First-principles data

P on the Se site (6-fold site) in GeSb2Se2Te2 [R3m, No. 160] (1 in 8) was studied in LDA, where its calculated largest energy gap near the Fermi level equals 0.251 eV and its calculated HOMO-LUMO gap equals 0.000 eV.
Within PBEsol, a neutral Se antisite on the Li site in chalcopyrite InLiSe2 (32-atom cell) (remark: doubtful) is found to have a total magnetic moment per cell of 0.333 μB and a highest spin moment of any atom of 0.108 μB.
Within vdW-DF-cx, the (100) surface of tetragonal WO3 [P4/ncc] (10.5 Å film) (remark: doubtful: it includes the strain energy of another functional's geometry) is found to have an E_surf of 1.06 J m-2.
Cl substituting for S in Hf2S [P63/mmc] (1 in 8) was studied in PBE, where its density of states within about 0.4 eV of the Fermi energy equals 0.500 states/eV per atom.
a MgO3Zn2(110) slab [Cmc21, No. 36] (9.7 Å film) was studied in r2SCAN, where its E_surf equals 1.30 J m-2.
Ga on the Sn site in Ge6Si5Sn [C2, No. 5] (1 in 4) was studied in MACE-MPA-0 (machine-learned potential), where its ΔE_sub equals -0.17 eV.
Within MACE-MPA-0 (machine-learned potential), Pb on the In site in InSe [Pnnm, No. 58] (1 in 16) (remark: doubtful: it relaxed to a cell whose proportions differ from the given one's by over 8%) is found to have a ΔE_sub of 0.49 eV.
Within PBEsol, an Ag2BaGa(11-20) slab [R-3m, No. 166] (6.9 Å film) is found to have an avg. NN distance r_NN of 2.835 angstrom, a distance between the top and bottom atomic planes of the slab of 4.770 angstrom and a smallest interatomic separation of 2.650 angstrom.
Within r2SCAN+SOC, an ordered YSc0.5In0.5N2(100) slab [I4/mmm, No. 139] (9.5 Å film) (remark: doubtful: it includes the strain energy of another functional's geometry) is found to have an E_surf of 1.04 J m-2.
Al2As9Ga4In6N3 [P3m1, No. 156] was studied in LDA (remark: doubtful: it includes the strain energy of another functional's geometry), where its excess enthalpy over a mechanical mixture of P3m1 In3Ga2AlAs6 and P3m1 In3Ga2AlN6 equals 217.1 meV atom⁻¹.
AuGe2InN4 [I-4, No. 82] was studied in r2SCAN, where its density of states within about 0.4 eV of the Fermi energy equals 0.044 states/eV per atom.
Within LAK, a neutral Si vacancy (site 1 of 2) in Na2Se5Si2 [Cmcm, No. 63] (36-atom cell, from the pure elements) (remark: doubtful: it includes the strain energy of another functional's geometry) is found to have a formation energy of 2.94 eV.
Pt3S2Te4 [R3, No. 146] was studied in PBEsol, where its density of states within about 0.4 eV of the Fermi energy equals 0.310 states/eV per atom.
an alpha-Bi(11-20) slab (9.1 Å film) was studied in PBEsol (remark: doubtful), where its density of states within about 0.2 eV of the Fermi energy equals 0.259 states/eV per atom.
A neutral Ga vacancy (site 1 of 2) in InGa2N3 [P63mc] (36-atom cell) was studied in PBE (remark: doubtful: the moment doesn't fit the electron count, so bands are partly filled on this k-mesh), where its total magnetic moment per cell equals 2.558 μB and its highest spin moment of any atom equals 0.263 μB.
Within LDA, In on the Sn site (site 2 of 2) in Ge3SiSn2 [P3m1, No. 156] (5.56% In) is found to have a density of states within about 0.4 eV of the Fermi energy of 0.095 states/eV per atom.